Simulation summary

bare Rh(111), surface Rh atom (bonded to 9 Rh, and to C of the adsorbate; 0.1 Å above the adsorbate-free surface's top heavy atom) beside reacted RuCp2 (split into C5H5Ru (on Rh) and C5H5 (on Rh)), coverage 1.01 per nm² | r2SCAN ΔSCF on r2SCAN+rVV10 geometries (remark: its lab check passed, but had no case like this; other products may be lower) | Rh 3d5/2 binding energy (referenced to the Fermi level, calibrated to one measured line) 307.06 eV | Rh 3d5/2 core-level shift with respect to the substrate line -0.16 eV | initial-state term of ΔE_B(Rh 3d5/2) relative to the substrate line -0.37 eV | final-state component of the Rh 3d5/2 CLS (referenced to the substrate line) 0.21 eV